First-principles data

r²SCAN+rVV10 gives β-PbO in Pbcm a CBM effective mass of 0.33 m₀.
AM05 predicts that B2 C1 Se1 in I-42d, No. 122 (remark: doubtful: it includes the strain energy of another functional's geometry) has a heat of formation of 0.06 eV per atom.
DFT-r2SCAN predicts that Co2 Pt1 in C2/m, No. 12 (NM calculation) has a calculated band gap Eg of 0.00 eV.
DFT-r2SCAN gives Cd6 S5 Se1 in R3m, No. 160 a heat of formation of -0.78 eV per atom.
WC predicts that Ba1 Pt1 S6 Te1 in P-31m, No. 162 has a DOS within ~0.4 eV of EF of 0.663 states/eV per atom.
B1WC predicts that H6 Mg2 Ru1 in Fm-3m, No. 225 (+2% strain along the [111] axis, no transverse cell relaxation) has a calculated band gap Eg of 4.36 eV.
N12 predicts that Ga3 In1 P2 Sb2 in Cmm2, No. 35 (uniaxial strain ∥ [100]: -3%) has a cell volume per atom of 24.8 A^3/atom.
revTPSS gives Ti5TaSiC3 in P3m1 a cell volume per atom of 13.3 A^3/atom.
PET-OMat-S (machine-learned potential) gives Co3 Cu1 O1 in Pm-3m, No. 221 a wavenumber of the lowest-lying optical phonon at the Brillouin zone centre (negative if imaginary) of 64.18 cm⁻¹.
DFT-PBEsol gives ditungsten carbide in P-31m, No. 162 (+1.6% strain along the [0001] axis, no transverse cell relaxation) a DOS within ~0.2 eV of EF of 0.594 states/eV per atom, an energy relative to the unstrained structure of 5.142 meV per atom and a tension-positive uniaxial stress of 8.319 GPa.
MACE-MPA-0 (machine-learned potential) gives Co4 Ge1 Mo2 Pt1 Si4 in I4mm, No. 107 a heat of formation of -0.34 eV per atom.
DFT-HSE06 gives Pb3Cd2Se5 in R-3m (-1% uniaxial strain along [11-20]) a cell volume per atom of 26.5 A^3/atom.
DD-RSH-CAM gives Cs2 Li2 Se4 Zr1 in C222, No. 21 a calculated direct band gap of 4.494 eV.
r²SCAN+rVV10 gives carbon dioxide in Fm-3m, No. 225 a DOS within ~0.4 eV of EF of 0.624 states/eV per atom and a ΔE (vs. Pbcn phase) of 3808 meV per atom.
r²SCAN0 predicts that Cu1 F6 Sc1 in R-3m, No. 166 has a net magnetic moment μ of 0.25 μB per atom.
PET-OMat-S (machine-learned potential) gives Bi1 In2 S1 in P4/mmm, No. 123 a G_VRH of 20.31 GPa, an E_VRH of 53.61 GPa, a single-crystal elastic constant C11 of 75.82 GPa, a single-crystal elastic constant C12 of 57.11 GPa, a single-crystal elastic constant C13 of 17.16 GPa and a single-crystal elastic constant C33 of 112.2 GPa.